Computed values

formula & system & method & remark & result \\
\hline
amorphous multicomponent oxide with In, Ga and Zn cations in a mole ratio of 1:1:2 & Zn atom (bonded to 4 O; 3.31 Å from the defect) at an O vacancy holding one H (charge -1; as H on metal; the missing O was bonded to 1 In, 1 Ga and 2 Zn; nearest metals In at 1.7 Å, In at 2.1 Å, Zn at 2.2 Å, Ga at 2.7 Å and Zn at 3.2 Å) & HSE06 on r²SCAN geometries & such values missed their lab check; a learned potential made the glass; metals trap two of the electrons, and in HSE06 such forms are almost never as stable as charge +1; includes a lasting rearrangement of the glass & ⁶⁷Zn C_Q 18.2 MHz \\
amorphous In-Ga-Zn oxide (In:Ga:Zn = 1:1:4) & Zn atom (bonded to 4 O at 1.93 to 2.25 Å), defect-free, quenched sample 2 & r2SCAN meta-GGA & such values missed their lab check; a learned potential made the glass & ⁶⁷Zn C_Q 27.5 MHz; EFG tensor asymmetry 0.32 \\
non-crystalline In-Zn oxide of metal composition In:Zn = 1:1 & Zn atom (bonded to 4 O; 3.50 Å from the defect) at an O vacancy (charge 0; the missing O was bonded to 3 In; nearest metals In at 1.8 Å, In at 1.9 Å, In at 2.7 Å, Zn at 3.0 Å and Zn at 3.3 Å) & LAK on r²SCAN geometries & such values missed their lab check; a learned potential made the glass & ⁶⁷Zn C_Q 28.7 MHz \\
low-density amorphous structure of InGaZnO$_4$ at 5.24 grams per cubic centimetre & Zn atom (neighbours O at 1.93, 1.95 and 2.03 Å; H at 1.85 Å; nearest metal In at 2.96 Å; 1.85 Å from the defect) at an O vacancy holding one H (charge +1; as H on metal; the missing O was bonded to 1 In and 2 Zn; nearest metals In at 1.9 Å, Zn at 2.2 Å, Zn at 2.3 Å, Zn at 3.3 Å and In at 4.1 Å) & LAK on r²SCAN geometries & such values missed their lab check; a learned potential made the glass; includes a lasting rearrangement of the glass & ⁶⁷Zn C_Q 31.0 MHz; EFG tensor asymmetry 0.48 \\
amorphous multicomponent oxide with In, Ga and Zn cations in a mole ratio of 5:1:3 & Zn atom (bonded to 4 O at 1.86 to 2.23 Å), non-defective cell, melt-quench realization 4 & LAK on r²SCAN geometries & such values missed their lab check; a learned potential made the glass & ⁶⁷Zn C_Q 38.6 MHz \\
amorphous In-Ga-Zn oxide (In:Ga:Zn = 2:1:2) & Zn atom (bonded to 5 O; to 4 O without the defect; 3.77 Å from the defect) at interstitial H (charge -1; as a hydroxyl; nearest metals Zn at 2.3 Å, In at 2.5 Å, Zn at 2.5 Å, In at 2.6 Å and Ga at 2.7 Å) & HSE06 on r²SCAN geometries & such values missed their lab check; a learned potential made the glass; it may ionize in a larger cell; metals trap two of the electrons, and in HSE06 such forms are almost never as stable as charge +1; includes a lasting rearrangement of the glass & ⁶⁷Zn C_Q -16.2 MHz \\
amorphous multicomponent oxide with In, Ga and Zn cations in a mole ratio of 3:1:1 & Zn atom (neighbours O at 1.94, 2.00 and 2.00 Å; H at 1.93 Å; nearest metal In at 3.09 Å; 1.93 Å from the defect) at an O vacancy holding one H (charge +1; as H on metal; the missing O was bonded to 2 In and 2 Zn; nearest metals Zn at 2.0 Å, In at 2.1 Å, In at 2.4 Å, Zn at 2.6 Å and Zn at 3.1 Å) & LAK on r²SCAN geometries & such values missed their lab check; a learned potential made the glass & ⁶⁷Zn C_Q 31.8 MHz; EFG tensor asymmetry 0.79 \\
amorphous multicomponent oxide with In, Ga and Zn cations in a mole ratio of 2:2:1 & Zn atom (bonded to 6 O at 1.99 to 2.37 Å), non-defective cell, melt-quench realization 3 & LAK on r²SCAN geometries & such values missed their lab check; a learned potential made the glass & ⁶⁷Zn C_Q 19.4 MHz \\
non-crystalline In-Zn oxide of metal composition In:Zn = 1:3 & Zn atom (bonded to 3 O; to 4 O without the defect; 2.52 Å from the defect) at an O vacancy (charge +2; the missing O was bonded to 4 Zn; nearest metals Zn at 2.4 Å, Zn at 2.5 Å, Zn at 2.6 Å, Zn at 2.6 Å and Zn at 3.3 Å) & r2SCAN meta-GGA & such values missed their lab check; a learned potential made the glass; includes a lasting rearrangement of the glass & ⁶⁷Zn C_Q 53.8 MHz; EFG tensor asymmetry 0.08 \\
amorphous Ga-Zn oxide (Ga:Zn = 1:5) & Zn atom (bonded to 4 O; 3.52 Å from the defect) at an O vacancy holding one H (charge +1; as H on metal; the missing O was bonded to 4 Zn; nearest metals Zn at 1.8 Å, Zn at 1.9 Å, Zn at 1.9 Å, Zn at 2.7 Å and Ga at 3.8 Å) & HSE06 on r²SCAN geometries & such values missed their lab check; a learned potential made the glass & ⁶⁷Zn C_Q 31.9 MHz \\
amorphous In-Ga-Zn oxide (In:Ga:Zn = 1:3:6) & Zn atom (bonded to 4 O; 2.58 Å from the defect) at an O vacancy (charge +2; the missing O was bonded to 1 In and 2 Zn; nearest metals In at 2.3 Å, Zn at 2.6 Å, Zn at 2.9 Å, Zn at 2.9 Å and Zn at 3.1 Å) & HSE06 on r²SCAN geometries & such values missed their lab check; a learned potential made the glass & ⁶⁷Zn C_Q 36.9 MHz \\
amorphous multicomponent oxide with In, Ga and Zn cations in a mole ratio of 2:1:3 & Zn atom (bonded to 4 O; to 5 O without the defect; 3.13 Å from the defect) at an O vacancy holding one H (charge -1; as H on metal; the missing O was bonded to 1 In and 2 Zn; nearest metals Zn at 1.9 Å, Zn at 2.2 Å, In at 2.4 Å, In at 2.8 Å and Zn at 3.1 Å) & HSE06 on r²SCAN geometries & such values missed their lab check; a learned potential made the glass; it may ionize in a larger cell; metals trap two of the electrons, and in HSE06 such forms are almost never as stable as charge +1 & ⁶⁷Zn C_Q -20.5 MHz \\
amorphous multicomponent oxide with In, Ga and Zn cations in a mole ratio of 2:1:1 & Zn atom (bonded to 4 O at 1.94 to 2.05 Å), non-defective cell, melt-quench realization 6 & LAK on r²SCAN geometries & such values missed their lab check; a learned potential made the glass; the sign means little, as η is near 1 & ⁶⁷Zn C_Q -22.2 MHz \\
non-crystalline In-Zn oxide of metal composition In:Zn = 1:2 & Zn atom (bonded to 4 O; 3.52 Å from the defect) at an O vacancy holding one H (charge +1; as H on metal; the missing O was bonded to 2 In and 2 Zn; nearest metals Zn at 2.0 Å, Zn at 2.1 Å, In at 2.1 Å, In at 2.4 Å and Zn at 3.4 Å) & r2SCAN meta-GGA & such values missed their lab check; a learned potential made the glass & ⁶⁷Zn C_Q -16.4 MHz; EFG tensor asymmetry 0.28 \\
amorphous multicomponent oxide with In, Ga and Zn cations in a mole ratio of 4:2:3 & Zn atom (bonded to 4 O at 1.91 to 2.12 Å), non-defective cell, melt-quench realization 5 & r2SCAN meta-GGA & such values missed their lab check; a learned potential made the glass & ⁶⁷Zn C_Q 27.9 MHz; EFG tensor asymmetry 0.62 \\
amorphous multicomponent oxide with In, Ga and Zn cations in a mole ratio of 5:1:6 & Zn atom (bonded to 4 O at 1.95 to 2.06 Å), non-defective cell, melt-quench realization 3 & r²SCAN with semicore states & such values missed their lab check; a learned potential made the glass & ⁶⁷Zn C_Q -19.7 MHz \\